Calculated properties

(100) mixed-valence perovskite AuCsBr3 surface, thickness t = 15.3 Å by PBEsol -> valence band maximum below the vacuum level 6.12 eV
CsNa2TaS4 in I-42m, (100) surface, 10.8 Å film by HSE06 -> calculated bandgap energy 3.40 eV
(010) BiY2SbO8 surface in No. 65, thickness t = 3.6 Å by HSE06 -> calculated minimum direct energy gap 2.001 eV
(11-20) Y3Sb2Se surface in No. 164, thickness t = 8.5 Å by PBEsol -> WF 3.66 eV
Sc2Pt2Ga3Al in Cm, neutral Sc-on-Pt antisite (next to 1 Al, 5 Ga and 3 Sc), 32-atom cell by optB88-vdW -> D(E) averaged from about 0.4 eV below to about 0.4 eV above EF 0.459 states/eV per atom
Ni3Pt4Ta2, (001) surface slab, about 8 Å thick, orientation given in the ordered crystal's axes, with ruthenium in place of the outermost nickel by HSE06 -> D(E) averaged from about 0.2 eV below to about 0.2 eV above EF 0.713 states/eV per atom
Ni2PtCo in No. 119 by rev-vdW-DF2 -> D(E) averaged from about 0.2 eV below to about 0.2 eV above EF 1.289 states/eV per atom, ⟨vF⟩ 2.574 10⁵ m/s, electron spin polarization in an energy window around EF -64.96 %, largest on-site spin moment 1.756 μB
Ga5CuCo4 in No. 123 by PBEsol -> lowest zone-centre optic mode frequency (negative when imaginary) 70.13 cm-1